Calculated properties

Compound & Space group & Case & Method & Remark & Result \\
\hline
CHF₃ on hydroxylated wurtzite-phase ZnO(0001) carrying 5.6 μ-OH groups per nm² & - & molecularly adsorbed at 0.92 per nm² & r2SCAN+rVV10 & the slab has an unscreened polarization field; a bond of the surface opens & d_min(H_ads···O_surf), nonbonded 2.00 Å; largest adsorption-induced change in C-F bond length 0.015 Å; largest adsorption-induced change in C-H bond length 0.007 Å \\
IrO2 & P42/mnm & dissolved Ag, rich limits set by the pure elements or spontaneous vacancies, ignoring other compounds & RPBE on r2SCAN geometries & not checked against measurements; this route is in doubt & equilibrium activation energy for diffusion by the interstitial mechanism, relative to its most stable site (Ir-rich limit) 3.35 eV; equilibrium activation energy for diffusion by the interstitial mechanism, relative to its most stable site (O-rich limit) 5.18 eV \\
Sc₂O₃ (amorphous) & - & one He atom, at one cell's bottleneck, in a ring of 3 Sc and 3 O atoms, centred 1.82 Å from the nearest atom of the undisturbed glass, closest contact He to Sc 1.92 Å & r2SCAN on r2SCAN+rVV10 geometries & not checked against measurements; a learned potential made the glass & permeation energy barrier ΔE_perm (top of the easiest pathway through the glass, with the free gas as zero) 1.74 eV; diffusion barrier (highest point on the lowest-barrier path through the glass, relative to the lowest-energy site) 1.44 eV \\
(101) surface of α-cristobalite SiO₂ with 4.9 Q³ silanols/nm² & - & band of the torsion of OH bonded to Si (one mode per cell) at the reacting site after the step O-H* + SiMe3(OMe) → O-SiMe2(OMe)* + CH4, 1.6 nm² per periodic cell & r2SCAN+rVV10 & such values missed their lab check in r2SCAN+rVV10; the product may have lower forms; less sure, as it couples to atoms that were held & harmonic normal-mode frequency 629 cm^-1; harmonic band position after H → D exchange 456 cm^-1 \\
reaction Al(N(CH3)2)2(Cp)* → Al(N(CH3)2)(Cp)* + N(CH3)2* on Al/Cu-terminated θ-CuAl2(101) & - & - & harmonic transition-state theory on r2SCAN+rVV10//rev-vdW-DF2 & the same calculation in rev-vdW-DF2 missed its lab check on barriers & log10 of the site-normalized backward rate constant in s⁻¹ at unit coverages, 300 °C 4.5; log10 of the reactive sticking coefficient at 300 °C 0.0 \\
a-InGaZnO₄ (cooling rate 3 K/ps) & - & In atom (with a share of the trapped electrons; neighbours O at 2.09, 2.15, 2.29 and 2.33 Å; nearest metal In at 2.67 Å; 3.69 Å from the defect) at interstitial H (charge -1; as a hydroxyl; nearest metals Ga at 2.4 Å, Zn at 2.4 Å, In at 2.5 Å, In at 2.8 Å and Ga at 3.3 Å) & r2SCAN meta-GGA & a learned potential made the glass; it may ionize in a larger cell; metals trap two of the electrons, and in HSE06 such forms are almost never as stable as charge +1; includes a lasting rearrangement of the glass & s-electron gain inside the atomic sphere vs. the same atom with no defect 0.15 \\
a-GaZnO (Ga:Zn = 5:1) & - & Zn atom (bonded to 3 O; 3.92 Å from the defect) at an O vacancy holding one H (charge +1; as H on metal; the missing O was bonded to 3 Ga; nearest metals Ga at 1.7 Å, Ga at 1.8 Å, Ga at 2.6 Å, Ga at 3.3 Å and Ga at 3.4 Å) & HSE06 on r2SCAN geometries & such values missed their lab check; a learned potential made the glass; includes a lasting rearrangement of the glass & C_Q (e²qQ/h) of ⁶⁷Zn 34.8 MHz \\
Cl-passivated Ge(100)-(2×1), one Cl per dimer atom, with 6.3 O per nm² adsorbed & - & reaction H2O(g) → O(surface) + H2(g), 1.28 nm² slab cell & r2SCAN+rVV10 & this method missed its lab check on metals; a rebuilt layer, which a real surface needn't reach & average reaction energy from zero to this coverage -0.04 eV \\
clean Pd(111) surface & - & recoil ejection of Pd from the surface, topmost Pd atom kicked along the outward surface normal, bonded by 9 Pd-Pd bonds, 0.79 nm² supercell, T = 0 K & r2SCAN+rVV10 on r2SCAN geometries & the same calculation in r2SCAN missed its lab check on differences between elements' cohesive energies; r2SCAN probably overstates the slab's magnetism & energy required to fully detach neutral Pd without re-optimisation of any atomic positions 5.61 eV \\
AlRu & #221 & Ti-H pair (Ti on Al's site and interstitial H), CsCl-type structure, 108-site supercell, separation 3.47 Å, 1 shared host neighbour, H with 2 Ru and 2 Al neighbours & PBEsol on rescaled r2SCAN geometries & not checked against measurements & binding energy E_b (positive values indicate an attractive interaction) 0.000 eV \\
an O vacancy with added 2 H near the interface of orthorhombic Hf0.5Zr0.5O2(100) on amorphous SiO2 & - & 1.9 Å into the amorphous SiO2 from interface 1 & r2SCAN meta-GGA & one site in one model; not checked against measurements & binding energy (positive if bound) relative to 2 separate atoms of interstitial H 2.8 Å into the amorphous SiO2 (Fermi level at the CBM of orthorhombic Hf0.5Zr0.5O2) 0.14 eV \\
defect complex V_O + 2 H near the heterointerface of an amorphous HfO₂ film on amorphous SiO₂ & - & 2.0 Å from interface 1 on the amorphous HfO₂ side & HSE06 hybrid DFT & one site in one model; the defect moves or rebonds away from this site; a lower structure may be missing; not checked against measurements & binding energy of 2 H relative to free atoms (positive = bound), in charge state +2 before and after 4.62 eV; total detachment energy of 2 H to free atoms, Fermi level at midgap of amorphous HfO₂ 4.62 eV \\
a-InGaO (In:Ga = 3:1) & - & O atom (neighbours Ga at 1.84 Å (which has 4 O), In at 2.16 Å (6 O), In at 2.18 Å (6 O), In at 2.52 Å (6 O)), melt-quench model no. 5, without defects & HSE06 ΔSCF on r2SCAN geometries & not checked against measurements; a learned potential made the glass & E_B(O 1s) − ⟨E_B(O 1s, defect-free film)⟩ 0.53 eV \\
bare, distorted (100) surface of cubic TaN & - & C atom (bonded to 3 F and C) of intact adsorbed CF3COOH, surface concentration Γ = 0.65 nm⁻² & RPBE ΔSCF on r2SCAN+rVV10 geometries & not checked against measurements; the thin slab distorts; the surface is metastable, as it has a lower form; the slab is probably too thin, so it may be 0.4 eV off & work-function-corrected C 1s BE shift (adsorbate-free surface Φ added) relative to C bonded to 3 F and C in gas-phase CF₃COOH -3.86 eV \\
amorphous Ga-Zn oxide (Ga:Zn = 2:1) & - & O atom (neighbours Ga at 1.88 Å (which has 4 O), Ga at 1.91 Å (4 O), Ga at 1.91 Å (4 O); 2.65 Å from the defect) at interstitial H (charge -1; as H on metal; nearest metals Zn at 1.7 Å, Zn at 1.7 Å, Ga at 2.5 Å, Ga at 3.1 Å and Ga at 3.3 Å) & LAK ΔSCF on r2SCAN geometries & not checked against measurements; a learned potential made the glass; usually not the lowest form at this charge; includes a lasting rearrangement of the glass; without the cell's charged background, about 0.2 eV higher per unit of positive charge & E_B(O 1s) − ⟨E_B(O 1s, defect-free film)⟩ 0.58 eV \\
amorphous phase of In-Ga-Zn-O with 3:1:1 cation stoichiometry & - & O atom (bonded to 4 In; 3.41 Å from the defect) at an O vacancy (charge +2; the missing O was bonded to 2 In and 1 Ga; nearest metals Ga at 1.8 Å, In at 2.0 Å, In at 2.5 Å, In at 3.4 Å and Zn at 3.5 Å) & LAK on r2SCAN geometries & such values missed their lab check; a learned potential made the glass; includes a lasting rearrangement of the glass; the sign means little, as η is near 1 & ¹⁷O quadrupole coupling constant (C_Q) -1.00 MHz \\